Electron transport in B1 sodium hydride was studied in r2SCAN with spin–orbit coupling, where its thermoelectric power at 300 K and a carrier density of 1e+18 cm⁻³ equals -549 uV/K, its thermoelectric power at 300 K and a carrier density of 1e+19 cm⁻³ equals -352 uV/K, its thermoelectric power at 300 K and a carrier density of 1e+20 cm⁻³ equals -167 uV/K and its thermoelectric power at 300 K and a carrier density of 1e+21 cm⁻³ equals -46 uV/K. Within DFT-r2SCAN, Zn3WN4 (I-42m) is found to have a high-frequency dielectric constant of 6.46, an ε0 − ε∞ of 6.16, a refractive index (RI) of 2.54, a birefringence δ of 0.014, a reflectivity below the band gap of 0.190 and an αe of 15.0 Å³ per formula unit.